Simulation summary

As2Ge2ScZr (space group P4mm, no. 99); hybrid DFT (HSE06); density of states within about 0.4 eV of the Fermi level: 0.412 states/eV per atom
CaNiC (space group P42/mmc); vdW-DF-cx; density of states within about 0.4 eV of the Fermi level: 0.449 states/eV per atom
BiGa2S4Sb (space group P2, no. 3); r2SCAN+rVV10; density of states within about 0.4 eV of the Fermi level: 0.114 states/eV per atom
Co4Fe6NiPd (space group C2/m, no. 12); DFT (PBEsol); density of states within about 0.4 eV of the Fermi level: 0.965 states/eV per atom; spin polarisation near the Fermi level: -59.48 %; highest zone-centre vibration of the computed cell: 322.4 cm⁻¹; largest spin moment on one atom: 2.731 μB
BaS2Te (space group P4mm, no. 99); TPSS; density of states within about 0.4 eV of the Fermi level: 0.161 states/eV per atom
Hf3Co6Al2In (space group Immm); DFT (LDA); density of states within about 0.4 eV of the Fermi level: 0.703 states/eV per atom; spin polarisation near the Fermi level: 11.82 %; largest spin moment on one atom: 0.449 μB
As2CrHf (space group P-3m1, no. 164); optPBE-vdW; density of states within about 0.4 eV of the Fermi level: 0.501 states/eV per atom; largest spin moment on one atom: 2.759 μB
Al5W (space group R-3c, no. 167); DFT (LDA); density of states within about 0.4 eV of the Fermi level: 0.264 states/eV per atom
GeMn2Ni (space group P4/mmm, no. 123); DFT (LDA); density of states within about 0.4 eV of the Fermi level: 1.055 states/eV per atom; spin polarisation near the Fermi level: -18.26 %; largest spin moment on one atom: 2.575 μB
Zr3Ru3Ir3Al2In (space group Imm2); DFT (PBEsol); density of states within about 0.4 eV of the Fermi level: 0.165 states/eV per atom; highest zone-centre vibration of the computed cell: 311.8 cm⁻¹; energy of mixing from ZrRuIrAl and ZrRuIrIn in the F-43m structure: 3.374 meV/atom
TaTiW8 (space group P-1, no. 2); LAK; density of states within about 0.4 eV of the Fermi level: 0.487 states/eV per atom
CN5Ti6 (space group P-6m2, no. 187); DFT (r2SCAN) (remark: doubtful); density of states within about 0.4 eV of the Fermi level: 0.460 states/eV per atom; spin polarisation near the Fermi level: 26.87 %
O3TiZr5 (space group P31m, no. 157); SCAN; density of states within about 0.4 eV of the Fermi level: 0.337 states/eV per atom
MoNZr2 (space group C2/m, no. 12); WC; density of states within about 0.4 eV of the Fermi level: 0.730 states/eV per atom
O8Ru3W (space group Immm, no. 71); MS-B86bl; density of states within about 0.4 eV of the Fermi level: 0.441 states/eV per atom
Ge2Pb5Si4Sn (space group Cm, no. 8); hybrid DFT (HSE06); density of states within about 0.4 eV of the Fermi level: 0.051 states/eV per atom; energy of mixing from Sn3Si2Ge and Pb3Si2Ge in the Imm2 structure: 11.51 meV/atom
alpha-CTa2 (space group P-3m1, no. 164); r2SCAN+SOC; density of states within about 0.4 eV of the Fermi level: 0.216 states/eV per atom
GeRu (space group Pnma, no. 62); WC; density of states within about 0.4 eV of the Fermi level: 0.807 states/eV per atom
Ge2Sb2SnTe6 (space group R3m, no. 160), at 6 GPa; hybrid DFT (HSE06); density of states within about 0.4 eV of the Fermi level: 0.203 states/eV per atom
S5Se5Sn2Ti3 (space group P3m1, no. 156), at 6 GPa; HSE06+D3(BJ); density of states within about 0.4 eV of the Fermi level: 0.124 states/eV per atom
TaCo2Al2 (space group Fmmm); hybrid DFT (HSE06); density of states within about 0.4 eV of the Fermi level: 0.278 states/eV per atom; spin polarisation near the Fermi level: -11.40 %; largest spin moment on one atom: 1.812 μB
GeMn2PrSi (space group Cmcm, no. 63); PBEsol+SOC (remark: doubtful); density of states within about 0.4 eV of the Fermi level: 1.668 states/eV per atom; largest spin moment on one atom: 1.710 μB
Cu5Ni (space group C2/m, no. 12); DFT (PBEsol); density of states within about 0.4 eV of the Fermi level: 0.457 states/eV per atom
NbSe8Sn3 (space group P2/m, no. 10); DFT (r2SCAN); density of states within about 0.4 eV of the Fermi level: 0.211 states/eV per atom
NbRu (space group Cmmm); SCAN; density of states within about 0.4 eV of the Fermi level: 0.858 states/eV per atom
MnRuSi2Y (space group I-4m2, no. 119); PBEsol+SOC; density of states within about 0.4 eV of the Fermi level: 0.502 states/eV per atom; largest spin moment on one atom: 2.601 μB; largest orbital moment on one atom, in size: 0.038 μB
La2Rh4ZnIn5 (space group Cmmm); DFT (PBEsol) (remark: doubtful); density of states within about 0.4 eV of the Fermi level: 0.669 states/eV per atom
HfMoGa (space group P4/nmm); DFT (LDA); density of states within about 0.4 eV of the Fermi level: 0.447 states/eV per atom
PdTa (space group P4/nmm, no. 129); WC; density of states within about 0.4 eV of the Fermi level: 0.623 states/eV per atom
Ge2Pt (space group Fm-3m, no. 225); optB88-vdW (remark: doubtful); density of states within about 0.4 eV of the Fermi level: 0.440 states/eV per atom
ordered YSn0.5Ge0.5 (space group Pm, no. 6); DFT (LDA); density of states within about 0.4 eV of the Fermi level: 0.515 states/eV per atom; highest zone-centre vibration of the computed cell: 204.5 cm⁻¹
Bi2NiPd8Pt (space group C2/m, no. 12); hybrid DFT (HSE06); density of states within about 0.4 eV of the Fermi level: 0.508 states/eV per atom; highest zone-centre vibration of the computed cell: 196.6 cm⁻¹; energy of mixing from PtPd4Bi and NiPd4Bi in the C2/m structure: -0.406 meV/atom